First-principles data

Within PBEsol, ScTaO2 (Pnnm) (+0.5% biaxial strain in the (100) plane) is found to have a distance from O to its farthest first-shell neighbor of 2.249 Å and a relative change in the (100) interplanar spacing of -0.278 %.
Within PBE, ZrHfSrPbO₆ (F4̄3m) is found to have a theoretical electronic band gap of 2.94 eV.
MnFe3Pt2Co2 (Pmmm) was studied in RPBE, where its theoretical electronic band gap equals 0.00 eV.
CuBa₂HgO₄ (P4/mmm) (+0.5% uniaxial strain along [100]) was studied in PBEsol (remark: doubtful), where its mean transverse strain ε_trans equals -0.171 %.
zinc-blende gallium(III) nitride (F4̄3m) was studied in r2SCAN, where its crystallographic density Dx equals 6.078 g/cc, its average distance from each atom to its closest neighbor equals 1.951 Å, its lattice parameter a equals 4.506 Å and its average nearest-neighbor distance at the 4-coordinate N site equals 1.951 Å. In experiments on it, the density is 6.095 g/cm³ (zincblende) and a = 4.49 Å (zincblende).
indium orthotantalate (InTaO₄) (Cmmm) (on the lattice of InVO4) was studied in PBEsol0, where its theoretical minimum direct band gap equals 5.014 eV.
Li2VNbO6 (P4/m) was studied in r2SCAN, where its hole effective mass mh* harmonically averaged over directions equals 1.786 mₑ.
Within HSE06, tetragonal lead titanium oxide (+3% uniaxial strain along [100], other dimensions held) is found to have a theoretical electronic band gap of 3.29 eV.
A 2D sheet of HfTaSe₂S₂ was studied in PBEsol, where its average distance from each atom to its closest neighbor equals 2.515 Å, its thickness between the outermost atoms equals 3.130 Å, its lattice parameter a equals 3.499 Å, its b-axis lattice constant equals 6.078 Å and its average nearest-neighbor distance at the 6-coordinate Hf site equals 2.579 Å.
VTl₃Li₂F₉ (Pmc2₁) was studied in PBE+U, where its ΔEf equals -2.68 eV atom⁻¹.
NbHf₃N₄ (Pm3̄m) was studied in PBE, where its Poisson's ratio from the Hill-averaged bulk and shear moduli equals 0.272, its aggregate compressional wave velocity VP equals 6.212 km s⁻¹, its S-wave velocity of the polycrystalline material equals 3.478 km s⁻¹ and its ΘD (elastic) equals 511.5 K.
Ga₂CoFe (P4/mmm) (-1.2% uniaxial strain along [110]) was studied in PBEsol, where its DOS within ~0.2 eV of EF equals 0.736 states/eV per atom, its mean Fermi velocity ⟨vF⟩ equals 2.683 10⁵ m/s, its spin polarization near EF equals -50.92 %, its largest local magnetic moment (spin contribution) equals 0.492 μ_B, its total energy per atom referenced to zero strain equals 1.536 meV per atom and its uniaxial stress (+ tensile, − compressive) equals -3.324 GPa.